{"compound": "Ba2ZnGe", "space_group": "Fm-3m", "method": "PBEsol", "lowest optical phonon at the zone centre (negative if imaginary) [cm⁻¹]": 70.65}
{"compound": "SrSn2S3", "space_group": "C2/m", "method": "LDA", "volume [Å³/atom]": 24.6}
{"compound": "GaAlP2", "space_group": "Cm", "system": "on the lattice of GaAlAs2", "method": "r2SCAN", "remark": "without LO-TO splitting", "highest zone-center phonon [cm-1]": 383}
{"compound": "CuCdGaS3", "space_group": "Cm", "system": "+1.5% biaxial strain in the (001) plane", "method": "HSE06", "computed smallest direct gap [eV]": 1.382, "energy relative to the unstrained cell [meV/atom]": 2.756, "mean in-plane stress, positive in tension [GPa]": 1.388}
{"compound": "Ta2GaAl", "space_group": "C2", "method": "r2SCAN", "density [g/cm³]": 11.65, "mean distance to the nearest neighbour [Å]": 2.648, "mean distance from Ga to its 11 nearest neighbours [Å]": 2.794}
{"compound": "BaLa2SnO6", "space_group": "R3", "system": "-1.5% uniaxial strain along [0001]", "method": "r2SCAN", "lowest optical phonon at the zone centre (negative if imaginary) [cm⁻¹]": 86.79, "mean electronic relative permittivity": 4.046, "long-wavelength refractive index (mean over directions)": 2.011, "birefringence (extraordinary less ordinary index)": -0.076}
{"compound": "GaBr2I", "space_group": "P6_3/mmc", "system": "-1% biaxial strain in the (11-20) plane", "method": "r2SCAN", "volume [Å³/atom]": 41.1}
{"compound": "PtPbF6", "space_group": "R-3", "method": "r2SCAN+rVV10", "formation energy [eV/atom]": -1.98}
{"compound": "MoInO4", "space_group": "Cmmm", "method": "HSE06", "lowest optical phonon at the zone centre (negative if imaginary) [cm⁻¹]": -65.78}
{"compound": "ScZnAlO4", "space_group": "R3m", "system": "-1.2% uniaxial strain along [0001]", "method": "DD-RSH-CAM", "computed band gap [eV]": 6.63}
{"compound": "ScTiSi", "space_group": "P4/nmm", "method": "HSE06", "density of states within about 0.4 eV of the Fermi level [states/eV per atom]": 0.580}
{"compound": "Ca4H7F", "space_group": "P-43m", "method": "r2SCAN", "electron effective mass [m_e]": 0.61}
{"compound": "Ca3IrC4", "space_group": "C2/m", "method": "r2SCAN", "computed band gap [eV]": 0.00}
{"compound": "Rb2ZrClBr5", "space_group": "I4mm", "method": "HSE06", "computed band gap [eV]": 3.92}
{"compound": "Cd3GeI8", "space_group": "R-3m", "method": "HSE06", "computed smallest direct gap [eV]": 3.142}
{"compound": "Ti2Zr3S4Se6", "space_group": "P3m1", "method": "HSE06", "remark": "doubtful", "computed band gap [eV]": 0.31}